First-principles data

Calculations on gaseous NbCl5(NHMe2) (name: pentachloro(dimethylamine)niobium) with ωB97X-D3(BJ) yield a shortest central atom–ligand distance d(Nb–Cl) of 2.254 Å, a longest center-to-ligand Nb–Cl distance of 2.331 Å, a Nb-N internuclear distance of 2.380 Å, a smallest chlorine–niobium–chlorine angle of 89 °, a θ_max(Cl–Nb–Cl) of 166 ° and a minimum Cl-Nb-N angle of 80 °.

With ωB97X-D3(BJ), we obtain for gaseous NbCl5(py) (name: pentachloro(pyridine)niobium) a shortest central atom–ligand distance d(Nb–Cl) of 2.253 Å, a longest center-to-ligand Nb–Cl distance of 2.317 Å, a Nb-N internuclear distance of 2.367 Å, a smallest chlorine–niobium–chlorine angle of 89 °, a θ_max(Cl–Nb–Cl) of 166 ° and a minimum Cl-Nb-N angle of 83 °.

Calculations on gaseous NbCl5(NMe3)⁻ (doublet, anion of: pentachloro(trimethylamine)niobium) with ωB97X-D3(BJ) yield a shortest central atom–ligand distance d(Nb–Cl) of 2.343 Å, a longest center-to-ligand Nb–Cl distance of 2.425 Å, a Nb-N internuclear distance of 2.493 Å, a smallest chlorine–niobium–chlorine angle of 88 °, a θ_max(Cl–Nb–Cl) of 176 ° and a minimum Cl-Nb-N angle of 83 °.